Computed values

alpha-ZnSO$_{4}$, conduction electrons by HSE06 + SOC -> Seebeck coefficient at 900 K (doping 1e+18 per cm³) -539 μV/K, Seebeck coefficient at 900 K (doping 1e+19 per cm³) -342 μV/K, Seebeck coefficient at 900 K (doping 1e+20 per cm³) -159 μV/K
Ca$_{5}$Si$_{2}$N$_{6}$ (C2/c), hole transport by r2SCAN + SOC -> Seebeck coefficient at 900 K (doping 1e+18 per cm³) 706 μV/K, Seebeck coefficient at 900 K (doping 1e+19 per cm³) 508 μV/K, Seebeck coefficient at 900 K (doping 1e+20 per cm³) 312 μV/K, Seebeck coefficient at 900 K (doping 1e+21 per cm³) 131 μV/K
CaGeF$_{6}$ (R-3), at 300 K by r2SCAN -> lattice thermal conductivity 1.7 W/(m K), isotopically pure lattice thermal conductivity 1.7 W/(m K), lattice thermal conductivity in 100 nm grains 1.5 W/(m K), lattice thermal diffusivity 0.73 mm²/s, isochoric heat capacity 2.34 MJ/(m³ K), heat capacity weighted anharmonic linewidth percent of frequency 6.0
SrAg$_{2}$Ge$_{2}$ (I4/mmm) by r2SCAN (remark: without LO-TO splitting) -> highest zone-center phonon frequency 223 cm-1
InAsSe (Pnma) by r2SCAN+rVV10 and r2SCAN -> electron Frohlich coupling 0.309, electron polaron binding 6.9 meV, electron polaron mass 0.21 m_e, hole Frohlich coupling 0.488, hole polaron binding 11 meV, hole polaron mass 0.57 m_e
Cu$_{2}$(AsO$_{4}$)Cl (P2$_{1}$/m) by r2SCAN -> formation energy -0.98 eV/atom
Bi$_{2}$ZnPtO$_{6}$ (P2$_{1}$/c) by r2SCAN (remark: without LO-TO splitting) -> highest zone-center phonon frequency 617 cm-1
MgAl$_{6}$O$_{10}$ (Cm) by r2SCAN -> largest shear thickness coupling k2 0.0 %, largest clamped film e31f 0.08 C/m², largest harvesting figure 0.08 GPa